DFT results

Formula & Space group & Functional & ΔE = E(FM) − E(lowest order, noncollinear included) [meV per magnetic atom] \\
\hline
MnRh & Pm$\bar{3}$m & r2SCAN & 1 \\